Compound	Space group	System	Functional	Result	experiment
InGaZnO4	R3m	-	DSH	computed band gap 4.10 eV	InGaZnO4 (R-3m): band gap 3.5 eV (single crystal)
LaPdMnGe2	#119	(110) plane strained biaxially by +2%, remaining dimensions unchanged	DFT (PBEsol)	frequency of the lowest Γ-point optical mode (negative values denote imaginary frequencies) 66.73 cm-1	-
LaRu2GeP	I4mm	-	r²SCAN+D3(BJ)-ATM	V/N 17.7 Å³ per atom	-
HfTaSi	#46	-	DFT (r2SCAN)	DOS within ~0.2 eV of EF 0.498 states/eV per atom	-